First-principles data

- hcp elemental ruthenium, (10-10) slab, slab thickness = 9.4 Å: RPBE density of states within about 0.2 eV of the Fermi level 1.396 states/eV per atom
- monoclinic SnBiSbTe₄ in C2/m, Sn-site In (In_{Sn}), sublattice concentration 1/6: r²SCAN+rVV10 lattice constant a 7.578 Å, lattice constant b 4.370 Å, lattice constant c 28.05 Å, mean distance from the doped site to its 6 nearest neighbours 3.124 Å, change in volume per atom -0.737 %
- FeAlF5 in Immm, (100) surface, 3.6 Å film: vdW-DF-C09 net moment 0.6 μB per atom
- ScInAl2N4 in Pm: DFT (LDA) (remark: doubtful) hole mass (harmonic mean over directions) 1.421 m_e